First-principles data

- HfZr2N (Immm), -1.5% biaxial strain in the (001) plane: DFT (r2SCAN) length of lattice vector a 3.303 Å, lattice constant b 4.304 Å, c-axis lattice parameter 9.971 Å, D_calc 8.786 g/cm³, mean NN distance 2.208 Å, shortest Zr–neighbor distance in the first coordination shell 2.265 Å
- Pd3Ni3Ag2AuSn6 (#146), (10-10) in-plane biaxial strain of +2%: optPBE-vdW electronic density of states near the Fermi level (within about 0.4 eV) 0.376 states/eV per atom
- Au2ZnGeSe4 (#31): GW (G0W0@r2SCAN) calculated band gap 1.4 eV
- Y2Co2CSn2 (#12): DFT-PBEsol electronic density of states near the Fermi level (within about 0.2 eV) 0.613 states/eV per atom
- Rh2In3 (#164): MACE-MPA-0 (machine-learned potential) frequency of the lowest Γ-point optical mode (negative values denote imaginary frequencies) 93.80 cm^-1
- LiIrPb2O6 (#146): MACE-MPA-0 (machine-learned potential) (remark: doubtful: it relaxed to a cell whose proportions differ from the given one's by over 8%) frequency of the lowest Γ-point optical mode (negative values denote imaginary frequencies) 74.56 cm^-1
- Ca4SbSe2Cl (I4/mmm): DFT (r2SCAN) B0 43 GPa
- C10H6F6N2O2 (P-1): DFT (LDA) (remark: doubtful: it includes the strain energy of another functional's geometry) enthalpy of formation -0.8 eV atom⁻¹